r2SCAN+rVV10 predicts that AgRb2I in #123 (element: Ag) has a lowest phonon frequency ω_min across Γ (acoustic modes excluded) and the cell-doubling q-points in vdW-inclusive r2SCAN of 15 cm^-1.
r2SCAN+rVV10 gives InAgSe2 in #160 (element: Ag) a lowest phonon frequency ω_min across Γ (acoustic modes excluded) and the cell-doubling q-points in vdW-inclusive r2SCAN of 11 cm^-1.